Simulation summary

Compound, Symmetry, Method, r2SCAN band gap before spin-orbit correction [eV]
Mg2Ge3O8, #12, DFT (r2SCAN), 4.16